r²SCAN+rVV10 + harmonic transition-state theory on rescaled rev-vdW-DF2 geometries and vibrations predicts that inward diffusion of B at the Si/Ti-terminated C54-TiSi2(131) surface (axes chosen so that a < b < c, 1.4 boron atoms per square nanometre, from its most stable site on the surface to its most stable site down to 2.15 Å below) (remark: not checked against measurements; a lower minimum on the outer side makes the barrier from there higher; the saddle leads to a state with a displaced host atom) has a rate constant at 200 °C expressed as log₁₀(k/s⁻¹) of 7.8, a rate constant at 300 °C expressed as log₁₀(k/s⁻¹) of 8.7 and a rate constant at 400 °C expressed as log₁₀(k/s⁻¹) of 9.3.
r²SCAN gives an interstitial hydrogen atom neighboring aluminum replacing zinc in sphalerite (zinc sulfide) (charge 0, C3v symmetry, local vibrational mode: the highest of 5, mainly a stretch of Al-H) a fractional contribution of the defect's hydrogen atom to the kinetic energy of the mode of 0.98, a fractional contribution of the defect's aluminum atom to the kinetic energy of the mode of 0.02 and an angular deviation from ⟨111⟩ of the motion of the hydrogen atom in the defect of 0 degrees.
r²SCAN+rVV10//rev-vdW-DF2 gives dissociation of adsorbed CH3C(CH2)NCHCHN into CH2C(CH2)NCHCHN* and H* on Al-terminated NiAl(100) (remark: not checked against measurements) an energy of reaction with all species adsorbed separately of -0.65 eV.
ωB97M-V//r²SCAN+rVV10 gives BCl3 on GaN(0001) where there are three Cl to every four outermost Ga atoms (undissociated, 0.95 molecules/nm²) (remark: not checked against measurements; distant slab atoms move, so it may depend on the cell's size; the slab has an unscreened polarization field) a ΔE_ads (negative means binding) of -0.36 eV.
ωB97M-V/C-PCM//B3LYP-D4 gives the reaction of F⁻ with Si(OH)3-C6H5 in water that breaks the Si-C bond (cluster model of an as-made or post-plasma low-k film) (plus 3 explicit H2O, etchant conc. 1 M, proceeding associatively) (remark: this method missed its lab check; the change with temperature is unreliable) a log10(k_Eyring/s⁻¹) per bond at 80 °C with 1 mol/L etchant of -7.8.
binary-encounter-Bethe (BEB) theory on Hartree-Fock orbitals with an ωB97M-V threshold predicts that gaseous ZrCl3(hmds) (name: (bis(trimethylsilyl)amido)trichlorozirconium) (remark: not checked against measurements) has a peak electron-impact total ionization cross section (TICS) of 36.5 Å² and an incident electron energy at maximum ionization cross section of 74 eV.
r²SCAN gives an interfacial N dangling bond backed by two Si and one Ga, with H added, in Si3N4 on the polar faces of Al0.25Ga0.75N (1.1 Å inside a-Si3N4, from interface 1, the metal face (0001) of Al0.25Ga0.75N against Si3N4) (remark: one site in one model; a lower structure may be missing; not checked against measurements) a reaction energy ΔE of passivation by atom exchange with H2 molecules, for a Fermi level in the middle of the Al0.25Ga0.75N band gap (ΔE < 0 if exothermic) of -1.58 eV.
r²SCAN-D4//ωB97X-D3(BJ) gives the electron-impact fragmentation of Cr(CO)4(PH3) gas into the anion Cr(CO)4⁻ and the cation PH3⁺ (remark: not checked against measurements) a thermochemical threshold Eth(0 K) of 9.10 eV.
transition-state theory on rev-vdW-DF2 with r²SCAN+rVV10's prefactor gives a single B atom adsorbed on clean MgO(100) (remark: the same calculation in r2SCAN+rVV10 missed its lab check on barriers) a surface-diffusion hop rate per path, lowest-barrier direction, 25 °C of 3.1e-08 s⁻¹, a surface-diffusion hop rate per path, lowest-barrier direction, 100 °C of 0.00040 s⁻¹, a surface-diffusion hop rate per path, lowest-barrier direction, 250 °C of 20 s⁻¹ and a surface-diffusion hop rate per path, lowest-barrier direction, 400 °C of 8000 s⁻¹.
harmonic transition-state theory on RPBE//rev-vdW-DF2 gives the reaction Ru(cymene)(chd)* + O* → Ru(cyclo[C(CH(CH2)(CH3))CHCHC(CH3)CHCH])(chd)* + OH* on Ru(10-15) precovered with 5.9 O per nm² (1.69 nm² cell, chd: 1,3-cyclohexadiene, cymene: p-cymene) (remark: the layer rearranges into a higher form than its reference, and a lower one may exist; an adsorbate's ring lies on the surface, and has nearly left its metal; an adsorbed state may be short-lived; it may split as it lands; the barrier may be far too high, as the path may not begin at the reactant's lowest pose; the search may have missed a lower arrangement of the layer; may be too fast, as any rise to the separated fragments isn't counted) a log₁₀(k1/s⁻¹), forward step, per site with θ = 1 for each adsorbed reactant, T = 200 °C of -6.2, a log₁₀(k1/s⁻¹), forward step, per site with θ = 1 for each adsorbed reactant, T = 300 °C of -2.9 and a log₁₀(k1/s⁻¹), forward step, per site with θ = 1 for each adsorbed reactant, T = 400 °C of -0.6.
r²SCAN on HSE06 geometries predicts that an interstitial hydrogen atom neighboring yttrium replacing hafnium in monoclinic hafnium oxide (space group P2_1/c) (charge +1, spin 1/2, about C1 symmetry, nucleus: O with 3 Hf at 2.05 to 2.14 Å, 2.68 Å from the atom with the most spin) has a ¹⁷O NQCC of -0.46 MHz and an atomic spin population (Voronoi partitioning) of 0.042 electrons.
HSE06 predicts that chromium replacing titanium in anatase titanium dioxide (space group I4_1/amd) (charge -1, spin 3/2, about D2d symmetry, nucleus: O with 2 Ti at 1.90 to 1.91 Å and 1 Cr at 1.98 Å, 1.98 Å from the atom with the most spin, mean of 2 alike) has an isotropic hyperfine interaction with the oxygen-17 nucleus of 1.61 MHz, a uniaxial hyperfine constant b of the oxygen-17 nucleus (A∥ = a + 2b) of 1.26 MHz, a ¹⁷O NQCC of 2.02 MHz, an asymmetry parameter η of 0.09, an atomic spin population (Voronoi partitioning) of 0.016 electrons and an integrated s spin density inside the atomic PAW sphere of -0.001 electrons.
PBEsol gives the band of the bend of NH bonded to two Si (the highest in wavenumber of 3 such; one mode per cell) at the reacting site after the step N-H* + Si(nPr)Cl3 → N-Si(nPr)Cl2* + HCl on β-Si3N4(0001) with NH2 and NH coverages of 6.0 and 6.0 nm⁻² (supercell cross-section 1.5 nm²) (remark: not checked against measurements; the product may have lower forms; rough, from few k-points) an integrated IR absorption intensity per cell, summed over both in-plane polarisations of 28 km/mol.
r²SCAN-D4/SMD//B3LYP-D4 gives Si–O bond cleavage in Si(OH)3-OSi(OH)3 (a cluster model of SiO2) by H3PO4 in aqueous solution (6 additional explicit water molecules, 1 M etchant, associative pathway, not the lowest path found) (remark: this method missed its lab check) a Gibbs energy of activation at 25 °C taken as the largest increase from the reactants or any preceding minimum of 73.1 kJ mol⁻¹.
r²SCAN predicts that an O atom (bonded to 2 In and 1 Ga; 2.94 Å from the defect) at an O vacancy holding two H (charge 0; as two H on metals; the missing O was bonded to 1 In and 2 Ga; nearest metals Ga at 2.0 Å, Ga at 2.2 Å, In at 2.3 Å, Ga at 2.8 Å and Ga at 3.5 Å) in a-InGaO (In:Ga = 1:2) (remark: not checked against measurements; a learned potential made the glass; with the core hole its sign may differ) has an O 1s binding energy shift without final-state effects, relative to the O average in the defect-free film of -0.37 eV and a change in the atom's initial-state O 1s binding energy on introducing the defect of 0.11 eV.
binary-encounter-Bethe (BEB) theory on G0W0 levels//ωB97X-D3(BJ) gives gaseous Si(SiH3)F (name: fluoro(silyl)silicon) (remark: this method missed its lab check) a peak electron-impact total ionization cross section (TICS) of 9.20 Å².